First-principles data

[r²SCAN+rVV10] Sn2O3 (tin sesquioxide) [R-3]: volume = 16.8 Å^3/atom
[DD-r²SCANH] BeCN2 [I-4m2], +4.5% biaxial strain in the (001) plane: calculated direct gap Eg,dir = 6.586 eV
[DFT-HSE06] CaRuSi2 [P4/mmm]: volume = 16.1 Å^3/atom
[DFT-HSE06] Al5PSb4 [R3m]: calculated Eg = 0.93 eV